Calculated properties

[PBE] elemental manganese (Fm3̄m), (110) surface, 8.7 Å thick layer (remark: doubtful): ⟨dNN⟩ = 2.318 Å, extent of the slab's atomic coordinates along the surface normal = 7.070 Å, separation of the closest pair of atoms = 2.254 Å
[PBE] MgSnCTe, slab model of the (112̄0) surface, slab thickness of about 8 Å, indexed in the ordered cell, Te atoms nearest the surface replaced with S: ⟨dNN⟩ = 2.270 Å, distance between the outermost atomic planes = 6.335 Å, nearest-neighbour separation between a substitutional atom and the host film = 2.446 Å
[LDA] SrAg₂Sn₂ intermetallic (I4/mmm), (100) surface, 6.9 Å thick layer: ⟨dNN⟩ = 2.817 Å, extent of the slab's atomic coordinates along the surface normal = 5.108 Å, separation of the closest pair of atoms = 2.647 Å
[PBEsol] ordered MgCl₁.₅Br₀.₅ (P6̄m2), (112̄0) surface, 8.6 Å thick layer: ⟨dNN⟩ = 2.430 Å, extent of the slab's atomic coordinates along the surface normal = 7.819 Å, separation of the closest pair of atoms = 2.323 Å
[PBE+D3(BJ)] HfSnS2Se2 (P2/m), sheet, 2 layers: ⟨dNN⟩ = 2.608 Å, distance between the outermost atomic planes = 9.219 Å, average spacing between adjacent layers = 5.978 Å
[PBEsol] hafnium tantalum niobium carbide (HfTaNbC₃) (Imm2), (010) surface, 4.5 Å thick layer: ⟨dNN⟩ = 2.159 Å, extent of the slab's atomic coordinates along the surface normal = 2.308 Å, separation of the closest pair of atoms = 2.105 Å
[PBE] PdNiAg₂ intermetallic (Pmmm), (110) surface, 6.9 Å thick layer: ⟨dNN⟩ = 2.655 Å, extent of the slab's atomic coordinates along the surface normal = 4.700 Å, separation of the closest pair of atoms = 2.491 Å
[PBE] monoclinic dicopper tin trisulfide, (010) surface, 17.4 Å thick layer: ⟨dNN⟩ = 2.318 Å, extent of the slab's atomic coordinates along the surface normal = 15.80 Å, separation of the closest pair of atoms = 2.220 Å
[r2SCAN] alpha-cristobalite silicon(IV) oxide, (001) surface, 5.3 Å thick layer: ⟨dNN⟩ = 1.563 Å, extent of the slab's atomic coordinates along the surface normal = 4.191 Å, separation of the closest pair of atoms = 1.515 Å
[r2SCAN] TaW (Cmmm), (100) surface, 8.0 Å film: ⟨dNN⟩ = 2.677 Å, extent of the slab's atomic coordinates along the surface normal = 6.268 Å, separation of the closest pair of atoms = 2.615 Å
[PBEsol] Nb2Cr2CN (P21/m), (010) surface, 6.1 Å film (remark: doubtful): ⟨dNN⟩ = 2.002 Å, extent of the slab's atomic coordinates along the surface normal = 4.653 Å
[PBE] NbW₂Mo intermetallic (Imm2), (010) surface, 6.8 Å thick layer: ⟨dNN⟩ = 2.723 Å, extent of the slab's atomic coordinates along the surface normal = 4.573 Å, separation of the closest pair of atoms = 2.689 Å